Simulation summary

rev-vdW-DF2//r2SCAN+rVV10 gives the reaction O-H* + MoO2Cl2 → O-MoO2Cl* + HCl at a full inhibitor layer of methanesulfonic acid (bound by MeSO3H + OH* → CH3SO3* + H2O; 3.6 per nm²) on non-crystalline Al2O3 with 7.2 surface OH groups per square nanometer (slab cell with a surface area of 1.11 nm²) (remark: not checked against measurements; one patch of a glass that a learned potential made; the slab has a lower form) an ETS relative to the separated reactants of 1.19 eV, an Ea from the adsorbed state of 1.88 eV, a ΔE_rxn (separated reactants → adsorbed products) of 0.40 eV and an overall energy change of reaction from isolated reactants to isolated products of 0.55 eV.
PBE0-D3(BJ) predicts that gaseous MgCl has a permanent electric dipole moment of 3.41 D, a HOMO energy level of -5.79 eV, a theoretical frontier orbital energy gap of 2.95 eV, a zero-point vibrational correction of 2.7 kJ mol⁻¹, a standard entropy S° at 298 K of 234 J/(mol K) and a harmonic wavenumber of the strongest infrared band of 452 cm⁻¹.
LAK on r2SCAN geometries predicts that the threading mixed (a+c) dislocation in InN (P63mc) (Burgers vector 1/3⟨11-23⟩, line along [0001], glide plane (1-100), core structure: 5/7 ring, dipole array with cores 21 Å apart) (remark: not checked against measurements; the cell has little or no gap, so it may not be converged) has a dislocation line energy (core + elastic) of 2.842 eV/Å.
LAK on r2SCAN geometries predicts that a Zn atom (bonded to 5 O at 1.94 to 2.14 Å) in amorphous In-Zn mixed oxide with a molar In-to-Zn ratio of 2:1 (defect-free, melt-quenched sample 1) (remark: such values missed their lab check; a learned potential made the glass; the sign means little, as η is near 1) has a ⁶⁷Zn C_Q of -10.9 MHz.
RPBE//r2SCAN+rVV10 gives the reaction Si2H6(g) → Si2H5* + H* (dissociative adsorption) at the two atoms of one dimer (bare Si and bare Si) on adsorbate-free Si(001)-(2×1) with one Ge atom immediately below the reaction site (lateral cell area of 2.36 nm²) (remark: r2SCAN+rVV10 missed its lab check on barriers) an activation barrier from the adsorbed state of 0.16 eV, an ETS relative to separated reactants of 0.30 eV, a reverse barrier height Eb,rev of 1.91 eV and an overall kinetic barrier (largest cumulative energy climb between any state and a later one) of 0.30 eV.
transition-state theory on r2SCAN+rVV10 predicts that the reaction MoO2Cl2 → MoO2Cl* + Cl* at a full inhibitor layer of acetylacetone (enol) (bound by Hacac → C5H7O2* + ½ H2; 2.7 per nm²) on clean Co(0001) surface (in-plane cell area 1.47 nm², pressure of the gas 10 Pa) (remark: not checked against measurements; from a constrained structure, not a true saddle; the adsorbed precursor is ionized, so this holds only at about one per cell; the product can fall back, so it assumes a further step that takes 1 s; the top may be a constrained point on the way into the layer; with estimated vibrations) has a log10 of the net rate per site in s⁻¹ at 250 °C, ignoring competing reactions of -8.7, a log10 of the net rate per site in s⁻¹ at 400 °C, ignoring competing reactions of -9.8 and a log10 of the net rate per site in s⁻¹ at 550 °C, ignoring competing reactions of -10.4.
r2SCAN with HSE06 band edges gives As on B's site in zinc-blende BP (F-43m) (in the growth that favours it most, with chemical potentials relative to the elements of 0 eV for As and -0.96 eV for B) (remark: not converged with the cell's size; not checked against measurements) an E_f(q = +2, EF = E_VBM) of 1.48 eV, an E_f(q = +1, EF = E_VBM) of 2.45 eV, an E_f(q = 0, EF = E_VBM) of 3.93 eV and a defect formation energy with EF halfway between the VBM and CBM of 3.43 eV.
RPBE//rev-vdW-DF2 predicts that atomic H adsorbed on Mo(110) precovered with 1.1 C6H6 per nm² (1.75 nm² cell) (remark: the same calculation in rev-vdW-DF2 missed its lab check on clean surfaces; the clean surface's cell may differ in width) has a change in adsorption energy relative to the clean surface (positive = weaker binding) of -0.01 eV.
PBEsol ΔSCF on r2SCAN+rVV10 geometries predicts that a surface Ru atom (bonded to H, 6 Al and 4 Ru, and to Si of the adsorbate; 0.1 Å above the adsorbate-free surface's top heavy atom; one of 2 alike) beside reacted trisilylamine (split into H4NSi3 (on Al and Ru) and 5 × H (on Ru)) on pristine RuAl (110) facet (adsorbed at a surface density of 1.00 × 10¹⁴ per cm²) (remark: its lab check passed, but had no case like this; its calibration, in a metal, may not carry over; other products may be lower) has a BE(Ru 3d5/2) relative to the Fermi edge with single-line experimental calibration of 278.88 eV.
DFT-r2SCAN predicts that an O atom (bonded to 2 Ga and 1 Zn; 3.21 Å from the defect) at an O vacancy (charge +2; the missing O was bonded to 2 In and 2 Zn; nearest metals Zn at 1.7 Å, In at 2.6 Å, Ga at 3.0 Å, Zn at 3.1 Å and Zn at 3.2 Å) in amorphous In-Ga-Zn-O (In:Ga:Zn = 1:1:2) (remark: not checked against measurements; a learned potential made the glass; includes a lasting rearrangement of the glass; without the cell's charged background, about 0.2 eV higher per unit of positive charge; with the core hole its sign may differ) has an initial-state O 1s core-level binding energy shift relative to the O average in the defect-free film of 0.13 eV and an initial-state ΔBE(O 1s) vs. the same atom without the defect of 0.06 eV.
DFT-HSE06 predicts that a complex of a silicon monovacancy and a titanium atom occupying a silicon lattice site (VSi–TiSi) in 4H-silicon carbide (P63mc) (4H polytype, charge -3, spin 1/2, on the hexagonal site of Si and the quasi-cubic site of Si, about C1 symmetry, nucleus: Si with 4 C at 1.83 to 1.91 Å, 1.83 Å from the atom with the most spin, the higher in isotropic coupling's size of 2 such) has an atomic spin population (Voronoi partitioning) of 0.008 electrons, a PAW-sphere s spin population of the atom of -0.004 electrons, a p-orbital spin population in the atom's PAW sphere of -0.008 electrons and an atomic d spin population ρd (PAW sphere) of 0.012 electrons.
rev-vdW-DF2 gives Br2 adsorbate on the silicon-terminated (112) face of tetragonal-phase MoSi2 a change in zero-point vibrational energy (ZPVE) upon adsorption of 0.01 eV, a net Bader charge of the adsorbate of -0.74 e, a Δφ on adsorption at 1.24 nm² per adsorbate of 1.29 eV and a wavenumber of the stiffest harmonic adsorbate mode of 179 cm⁻¹.